1. tetragonal SrMg3TiN4 (No. 88), vanadium-for-Mg substitution, 16f (0.02, 0.41, 0.06): r2SCAN with HSE06 band edges N_unpaired (q = +3) 0.00, N_unpaired (q = +2) 1, N_unpaired (q = +1) 2, N_unpaired (q = 0) 3, N_unpaired (q = -1) 4
2. tetragonal BaNb4O6 (No. 123), dilute Ni solute: r²SCAN (remark: it replaces Nb; with a chemical potential of -0.21 eV for the replaced atom) heat of solution ΔH_sol from the pure element 2.10 eV
3. tetragonal ordered Mg0.5Cd0.5GeAs2 (No. 82), Ge monovacancy, Wyckoff position 2d (0, 0.5, 0.75), growth conditions most favorable for the defect: r2SCAN+rVV10 with HSE06 band edges (remark: further charges may be stable) formation energy with the Fermi level at midgap 1.82 eV
4. monoclinic YSnF7 (No. 14), F monovacancy, 4e (0.48, 0.23, 0.36): HSE06 (+/0) defect level above the top of the valence band 5.13 eV, (+/0) defect level below the bottom of the conduction band 2.54 eV, (0/-) defect level above the top of the valence band 5.30 eV, (0/-) defect level below the bottom of the conduction band 2.37 eV
5. La2YRhO6 (P21/c), Rh vacancy: r2SCAN with HSE06 band edges (remark: further charges may be stable) N_unpaired (q = -2) 1, N_unpaired (q = -3) 0.00
6. anatase (TiO2), interstitial Cu atom: r2SCAN with HSE06 band edges (remark: further charges may be stable) (3+/2+) defect level above the top of the valence band 1.50 eV, (3+/2+) defect level below the bottom of the conduction band 2.14 eV, (2+/+) defect level above the top of the valence band 2.73 eV, (2+/+) defect level below the bottom of the conduction band 0.91 eV
7. GeSe2 (Ibam), (110) surface, ending in Se over Se and 2 Ge, from the bulk band edges: r2SCAN+rVV10 conduction band minimum below the vacuum level 4.83 eV
8. pyrite-type MgTe2 (Pa-3), As on Te's site: r2SCAN+rVV10 with HSE06 band edges (0/-) defect level above the top of the valence band 0.05 eV, (0/-) defect level below the bottom of the conduction band 1.77 eV